DFT results

pristine fcc Ag, mode I loading normal to (111) at 0 K, fixed cross-section, no shear, slip suppressed by the minimum cell size, tension positive; DFT-r2SCAN; normal stress σn (ε = 0%) -0.1 GPa; normal stress σn (ε = 3%) 4.0 GPa; normal stress σn (ε = 6%) 7.3 GPa; normal stress σn (ε = 9%) 9.8 GPa; normal stress σn (ε = 12%) 11.4 GPa; normal stress σn (ε = 15%) 12.4 GPa
a bilayer of PtSSe (Se-Pt-S from the bottom) on PtS2 in AbC AbC stacking, sites lettered from the bottom, anions in capitals, strained to a common lattice; rev-vdW-DF2 with spin-orbit coupling (remark: not checked against measurements); E_VBM − E_vac (top-side vacuum, k at 0.23 of Γ→K) -6.134 eV; share of the VBM partial charge density in layer 1 from the bottom 33 %; share of the VBM partial charge density in layer 2 from the bottom 67 %; E_CBM − E_vac(top) at 0.50 of the way from Γ to M -5.401 eV; fraction of the CBM probability density in layer 1 from the bottom 69 %; fraction of the CBM probability density in layer 2 from the bottom 31 %
a parallel bilayer of MoSi2N4 midway between AbBcBbA BcCaCcB and AbBcBbA CaAbAaC stacking, at +4% biaxial strain, sites lettered from the bottom, anions in capitals; optB86b-vdW (remark: not checked against measurements); ΔE relative to AbBcBbA BcCaCcB stacking 16.28 meV per unit cell; vdW gap d_vdW (atomic plane to atomic plane) 3.062 Å
BF₃ adsorbed at a hydroxylated wurtzite ZnO(0001) surface bearing 5.6 OH in bridging sites per nm², molecularly adsorbed at 0.92 per nm²; ωB97M-V//r2SCAN+rVV10 (remark: not checked against measurements; the slab has an unscreened polarization field; a bond of the surface opens); E_slab+ads − E_slab − E_ads,free -2.36 eV